When Zn3SeS2 in Imm2 is calculated with Stillinger-Weber (force field), the alloy formation enthalpy from the F-43m parent compounds ZnSe and ZnS is 9.646 meV atom⁻¹.